{"compound": "monoclinic hafnium oxide", "space_group": "P2₁/c, monoclinic", "system": "defect pair of Al replacing Hf and the O vacancy (AlHf–VO), ground-state configuration in each charge state", "method": "DD-r2SCAN", "remark": "not checked against measurements", "algebraically smallest eigenvalue of Pij, the elastic dipole tensor, in the +1 charge state with EF at the valence-band edge (positive if the crystal expands) [eV]": -13.9, "intermediate principal value of the elastic dipole tensor (positive = expansive) for charge state +1, Fermi level at the VBM [eV]": -6.3, "largest eigenvalue of the defect force-dipole tensor at charge +1, with the Fermi level at the valence band edge (positive when the defect expands the lattice) [eV]": -0.3}
{"compound": "wurtzite gallium nitride", "system": "Au interstitial (Auᵢ), net magnetization 0 μB (q = +1), 1 μB (q = 0), metastable geometry for q = +1", "method": "DD-r2SCAN", "remark": "such values missed their lab check", "relaxation energy in charge state +1, from the equilibrium geometry of charge state 0 [eV]": 0.91}